Computed values

Formula; System; Functional; Remark; Result
α-cristobalite SiO2(101) with 4.9 Q3 silanols (single Si-OH) per nm²; "reaction O-Zr(C5H5)(NMe2)2* + O3 → O-Zr(NMe2)2(C5H5O3)* (oxidant's insertion; following O-H* + ZrCp(NMe2)3 → O-Zr(C5H5)(NMe2)2* + HNMe2; the grafted Zr is bonded to one O of the surface), 1.63 nm² surface cell"; r²SCAN+rVV10; -; "C-O distance at the transition state (a bond that the reaction forms, shorter of two) 1.68 Å; C-O distance at the transition state (a bond that the reaction forms, longer of two) 2.68 Å; lower bound on the transition state's imaginary frequency 247 cm-1"
a-Al2O3 with a surface OH coverage of 7.2 per nm²; reaction butanal → butanal* (bound by its C and its O), 1.11 nm² supercell; r²SCAN+rVV10; "one patch of a glass that a learned potential made; the slab has a lower form"; "C-O distance at the transition state (a bond that the reaction forms) 1.76 Å; O-Al distance at the transition state (a bond that the reaction forms) 1.82 Å; lower bound on the transition state's imaginary frequency 119 cm-1"